At the DFT-r2SCAN level, an In atom (neighbours O at 2.08, 2.09, 2.16 and 2.16 Å; H at 1.87 Å; nearest metal Ga at 3.17 Å; 1.87 Å from the defect) at an O vacancy holding one H (charge +1; as H on metal; the missing O was bonded to 2 In and 1 Ga; nearest metals In at 2.0 Å, Ga at 2.0 Å, In at 2.1 Å, Ga at 3.0 Å and In at 3.5 Å) in low-density amorphous InGaZnO4 (5.24 g/cm³) (remark: such values missed their lab check, which had only other elements; a learned potential made the glass; the sign means little, as η is near 1) shows a C_Q(¹¹⁵In) of -262 MHz and a quadrupolar asymmetry of 0.94.

At the LAK on r2SCAN geometries level, an In atom (bonded to 6 O; 3.84 Å from the defect) at interstitial H (charge +1; as a hydroxyl; nearest metals In at 2.6 Å, In at 2.7 Å, In at 2.7 Å, Ga at 2.9 Å and In at 3.0 Å) in amorphous oxide with a metal composition of In:Ga:Zn = 10:1:1 (remark: such values missed their lab check, which had only other elements; a learned potential made the glass) shows a C_Q(¹¹⁵In) of 126 MHz.

According to DFT-r2SCAN, an In atom (bonded to 6 O; to 5 O without the defect; 2.60 Å from the defect) at an O vacancy (charge +2; the missing O was bonded to 3 In and 1 Ga; nearest metals In at 2.3 Å, In at 2.3 Å, Ga at 2.5 Å, In at 2.6 Å and In at 3.4 Å) in amorphous oxide with a metal composition of In:Ga:Zn = 5:1:3 (remark: such values missed their lab check, which had only other elements; a learned potential made the glass) has a C_Q(¹¹⁵In) of -238 MHz and a quadrupolar asymmetry of 0.77.

At the DFT-r2SCAN level, an In atom (bonded to 6 O; 3.71 Å from the defect) at an O vacancy holding one H (charge +1; as H on metal; the missing O was bonded to 2 In and 2 Zn; nearest metals In at 2.1 Å, In at 2.3 Å, Zn at 2.5 Å, Zn at 3.1 Å and In at 3.7 Å) in amorphous oxide with a metal composition of In:Ga:Zn = 2:1:2 (remark: such values missed their lab check, which had only other elements; a learned potential made the glass) shows a C_Q(¹¹⁵In) of -354 MHz and a quadrupolar asymmetry of 0.73.

According to LAK on r2SCAN geometries, an In atom (bonded to 5 O; 3.96 Å from the defect) at interstitial H (charge +1; as a hydroxyl; nearest metals In at 2.3 Å, Zn at 2.5 Å, In at 2.6 Å, In at 2.6 Å and In at 2.9 Å) in amorphous In-Zn mixed oxide with a molar In-to-Zn ratio of 1:1 (remark: such values missed their lab check, which had only other elements; a learned potential made the glass) has a C_Q(¹¹⁵In) of 175 MHz.

According to HSE06 on r2SCAN geometries, an In atom (bonded to 6 O; 2.66 Å from the defect) at an O vacancy holding one H (charge -1; as H on metal; the missing O was bonded to 2 In and 2 Zn; nearest metals Zn at 1.8 Å, In at 2.0 Å, Zn at 2.3 Å, In at 2.7 Å and In at 3.7 Å) in amorphous oxide with a metal composition of In:Ga:Zn = 5:1:6 (remark: such values missed their lab check, which had only other elements; a learned potential made the glass; it may ionize in a larger cell; metals trap two of the electrons, and in HSE06 such forms are almost never as stable as charge +1) has a C_Q(¹¹⁵In) of 237 MHz.

According to r2SCAN with semicore states, an In atom (bonded to 6 O at 2.08 to 2.28 Å) in amorphous oxide with a metal composition of In:Ga:Zn = 1:3:6 (pristine structure from quench run 2) (remark: such values missed their lab check, which had only other elements; a learned potential made the glass) has a C_Q(¹¹⁵In) of 128 MHz.

At the DFT-r2SCAN level, an In atom (bonded to 6 O; 3.35 Å from the defect) at interstitial H (charge -1; as H on metal; nearest metals In at 1.9 Å, In at 2.0 Å, Ga at 2.8 Å, Ga at 3.0 Å and In at 3.3 Å) in amorphous In-Ga-Zn oxide (In:Ga:Zn = 2:2:1) (remark: such values missed their lab check, which had only other elements; a learned potential made the glass; usually not the lowest form at this charge) shows a C_Q(¹¹⁵In) of 117 MHz and a quadrupolar asymmetry of 0.75.

At the DFT-r2SCAN level, an In atom (bonded to 6 O; to 5 O without the defect; 3.79 Å from the defect) at an O vacancy (charge +2; the missing O was bonded to 2 In and 1 Ga; nearest metals In at 2.3 Å, Ga at 2.4 Å, In at 2.4 Å, In at 2.7 Å and Ga at 3.5 Å) in amorphous oxide with a metal composition of In:Ga:Zn = 2:1:1 (remark: such values missed their lab check, which had only other elements; a learned potential made the glass; includes a lasting rearrangement of the glass) shows a C_Q(¹¹⁵In) of 183 MHz and a quadrupolar asymmetry of 0.87.

At the LAK on r2SCAN geometries level, an In atom (bonded to 5 O and 1 H; to 6 O without the defect; 2.03 Å from the defect) at an O vacancy holding two H (charge 0; as two H on metals; the missing O was bonded to 3 In; nearest metals In at 1.9 Å, In at 2.1 Å, In at 2.1 Å, In at 3.7 Å and In at 3.7 Å) in amorphous In-Ga mixed oxide with a molar In-to-Ga ratio of 3:1 (remark: such values missed their lab check, which had only other elements; a learned potential made the glass) shows a C_Q(¹¹⁵In) of -132 MHz.

According to DFT-r2SCAN, an In atom (bonded to 6 O; 3.92 Å from the defect) at an O vacancy (charge 0; the missing O was bonded to 4 In; nearest metals In at 1.6 Å, In at 2.0 Å, In at 2.2 Å, In at 2.6 Å and Ga at 3.7 Å) in amorphous oxide with a metal composition of In:Ga:Zn = 4:1:1 (remark: such values missed their lab check, which had only other elements; a learned potential made the glass; it may ionize in a larger cell) has a C_Q(¹¹⁵In) of 262 MHz and a quadrupolar asymmetry of 0.50.

According to HSE06 on r2SCAN geometries, an In atom (bonded to 5 O; 3.96 Å from the defect) at an O vacancy (charge +2; the missing O was bonded to 1 In, 1 Ga and 2 Zn; nearest metals Zn at 2.0 Å, Zn at 2.3 Å, In at 2.6 Å, Ga at 2.6 Å and In at 3.3 Å) in amorphous oxide with a metal composition of In:Ga:Zn = 3:1:2 (remark: such values missed their lab check, which had only other elements; a learned potential made the glass) has a C_Q(¹¹⁵In) of -160 MHz.

According to HSE06 on r2SCAN geometries, an In atom (bonded to 5 O; 3.52 Å from the defect) at interstitial H (charge -1; as a hydroxyl; nearest metals Ga at 2.5 Å, Ga at 2.6 Å, Zn at 2.6 Å, In at 2.8 Å and Ga at 2.8 Å) in amorphous oxide with a metal composition of In:Ga:Zn = 1:2:1 (remark: such values missed their lab check, which had only other elements; a learned potential made the glass; it may ionize in a larger cell; metals trap two of the electrons, and in HSE06 such forms are almost never as stable as charge +1) has a C_Q(¹¹⁵In) of 284 MHz.

At the DFT-r2SCAN level, an In atom (with a share of the trapped electrons; neighbours O at 2.08, 2.11 and 2.26 Å; nearest metal Ga at 2.65 Å; 3.22 Å from the defect) at interstitial H (charge -1; as a hydroxyl; nearest metals Ga at 2.5 Å, Ga at 2.5 Å, Ga at 2.5 Å, In at 2.5 Å and Ga at 3.1 Å) in amorphous In-Ga oxide (In:Ga = 1:1) (remark: such values missed their lab check, which had only other elements; a learned potential made the glass; metals trap two of the electrons, and in HSE06 such forms are almost never as stable as charge +1; includes a lasting rearrangement of the glass) shows a C_Q(¹¹⁵In) of -413 MHz and a quadrupolar asymmetry of 0.82.

According to HSE06 on r2SCAN geometries, an In atom (bonded to 5 O; to 6 O without the defect; 2.22 Å from the defect) at an O vacancy (charge 0; the missing O was bonded to 3 In; nearest metals In at 1.6 Å, In at 2.0 Å, In at 2.2 Å, Ga at 3.0 Å and Zn at 3.2 Å) in amorphous In-Ga-Zn oxide (In:Ga:Zn = 4:2:3) (remark: such values missed their lab check, which had only other elements; a learned potential made the glass) has a C_Q(¹¹⁵In) of -311 MHz.

At the HSE06 on r2SCAN geometries level, an In atom (bonded to 5 O; 3.04 Å from the defect) at interstitial H (charge -1; as a hydroxyl; nearest metals In at 2.5 Å, In at 2.6 Å, In at 2.6 Å, In at 2.7 Å and In at 3.0 Å) in amorphous In-Zn oxide (In:Zn = 5:1) (remark: such values missed their lab check, which had only other elements; a learned potential made the glass; it may ionize in a larger cell; metals trap two of the electrons, and in HSE06 such forms are almost never as stable as charge +1; includes a lasting rearrangement of the glass) shows a C_Q(¹¹⁵In) of 296 MHz.